DFT results

CdCl2-type CdBr2 in R-3m was studied in r2SCAN+rVV10, where its mh* along the heaviest direction equals 1.893 mₑ, its VB1–VB2 splitting at the VBM equals 0.81 eV and its average in-plane hole effective mass equals 1.89 mₑ.
Ga₂GeI₈ in C2/m was studied in r2SCAN, where its mh* along the heaviest direction equals 2.00 mₑ, its VB1–VB2 splitting at the VBM equals 0.53 eV, its minimum CB to CB+1 separation ΔE_min around the CBM equals 0.21 eV, its minimum VB1–VB2 splitting over states near the VBM equals 0.20 eV, its mean m* of the heavier charge carrier (r²SCAN) equals 1.46 mₑ and its electron–hole mass asymmetry at the r²SCAN level (larger mean mass divided by smaller) equals 2.56.
La2FeN3 in Immm was studied in r2SCAN, where its mh* along the heaviest direction equals 2.93 mₑ, its VB1–VB2 splitting at the VBM equals 0.23 eV, its minimum CB to CB+1 separation ΔE_min around the CBM equals 0.18 eV and its minimum VB1–VB2 splitting over states near the VBM equals 0.13 eV.
Within r2SCAN+rVV10, PtAg₂Br₆ in R-3 is found to have a mh* along the heaviest direction of 5.33 mₑ, a VB1–VB2 splitting at the VBM of 0.02 eV, a minimum CB to CB+1 separation ΔE_min around the CBM of 0.18 eV, a minimum VB1–VB2 splitting over states near the VBM of 0.00 eV, a highest conduction- or valence-band effective mass m* in any direction of 5.33 mₑ and a larger of the electron and hole density-of-states effective masses of 7.95 mₑ.
Within r2SCAN, Mg4AlPS4 in I-4 is found to have a mh* along the heaviest direction of 14.2 mₑ, a VB1–VB2 splitting at the VBM of 0.13 eV, a min[E_CB2(k) − E_CB1(k)] for k near the CBM of 0.91 eV and a minimum VB1–VB2 splitting over states near the VBM of 0.00 eV.
germanium diphosphide in Pmc2₁ was studied in r2SCAN+rVV10, where its mh* along the heaviest direction equals 2.15 mₑ, its VB1–VB2 splitting at the VBM equals 0.23 eV, its minimum CB to CB+1 separation ΔE_min around the CBM equals 0.00 eV, its minimum VB1–VB2 splitting over states near the VBM equals 0.00 eV and its limited electron DOS mass equals 0.92 mₑ.
2H-tungsten sulfoselenide was studied in r2SCAN, where its mh* along the heaviest direction equals 0.93 mₑ, its VB1–VB2 splitting at the VBM equals 0.91 eV, its minimum CB to CB+1 separation ΔE_min around the CBM equals 0.64 eV, its minimum VB1–VB2 splitting over states near the VBM equals 0.45 eV and its r2SCAN mean in-plane electron effective mass me* equals 0.55 mₑ.
Mn2SnS4 in Cmmm was studied in r2SCAN, where its mh* along the heaviest direction equals 1.29 mₑ, its VB1–VB2 splitting at the VBM equals 0.18 eV, its minimum CB to CB+1 separation ΔE_min around the CBM equals 1.66 eV and its minimum VB1–VB2 splitting over states near the VBM equals 0.08 eV.
Zn₂CaP₂ in P-3m1 was studied in r2SCAN, where its mh* along the heaviest direction equals 0.66 mₑ, its VB1–VB2 splitting at the VBM equals 0.00 eV, its minimum CB to CB+1 separation ΔE_min around the CBM equals 1.55 eV, its minimum VB1–VB2 splitting over states near the VBM equals 0.00 eV and its heavier-carrier mean m* equals 0.38 mₑ.
Within r2SCAN+rVV10, AgCdTeI in R3m is found to have a mh* along the heaviest direction of 1.06 mₑ, a VB1–VB2 splitting at the VBM of 0.00 eV, a minimum CB to CB+1 separation ΔE_min around the CBM of 1.24 eV, a minimum VB1–VB2 splitting over states near the VBM of 0.00 eV, an absolute CBM offset between spin channels of 0.00 eV and a splitting between the spin-up and spin-down valence band maxima of 0.00 eV.
SnZnLa₂O₆ in R-3 was studied in r2SCAN, where its mh* along the heaviest direction equals 1.46 mₑ, its VB1–VB2 splitting at the VBM equals 0.00 eV, its minimum CB to CB+1 separation ΔE_min around the CBM equals 0.67 eV, its minimum VB1–VB2 splitting over states near the VBM equals 0.00 eV, its absolute CBM offset between spin channels equals 0.00 eV and its splitting between the spin-up and spin-down valence band maxima equals 0.00 eV.
In₄Sc₂O₉ in P-3c1 was studied in r2SCAN, where its mh* along the heaviest direction equals 2.28 mₑ, its VB1–VB2 splitting at the VBM equals 0.22 eV, its minimum CB to CB+1 separation ΔE_min around the CBM equals 0.82 eV, its minimum VB1–VB2 splitting over states near the VBM equals 0.00 eV, its absolute CBM offset between spin channels equals 0.00 eV and its splitting between the spin-up and spin-down valence band maxima equals 0.00 eV.
Within r2SCAN+rVV10, YSeCl in Pmmn is found to have a mh* along the heaviest direction of 30.72 mₑ, a VB1–VB2 splitting at the VBM of 0.21 eV, a minimum CB to CB+1 separation ΔE_min around the CBM of 0.00 eV, a minimum VB1–VB2 splitting over states near the VBM of 0.13 eV, an absolute CBM offset between spin channels of 0.00 eV and a splitting between the spin-up and spin-down valence band maxima of 0.00 eV.
Within r2SCAN+D4, Ge₂Te₃Br₄ in P-3m1 (remark: or more) is found to have a mh* along the heaviest direction of 50 mₑ.
ordered CaMn₂As₁.₅P₀.₅ in P-3m1 was studied in r2SCAN+rVV10, where its mh* along the heaviest direction equals 1.36 mₑ, its VB1–VB2 splitting at the VBM equals 0.00 eV, its minimum CB to CB+1 separation ΔE_min around the CBM equals 0.00 eV, its minimum VB1–VB2 splitting over states near the VBM equals 0.00 eV, its absolute CBM offset between spin channels equals 0.00 eV and its splitting between the spin-up and spin-down valence band maxima equals 0.00 eV.
Cd3SiO5 in P-43m was studied in a calculation of effective masses (r2SCAN on HSE06's structure, without spin-orbit coupling), where its mh* along the heaviest direction equals 1.53 mₑ, its VB1–VB2 splitting at the VBM equals 0.00 eV and its minimum VB1–VB2 splitting over states near the VBM equals 0.00 eV.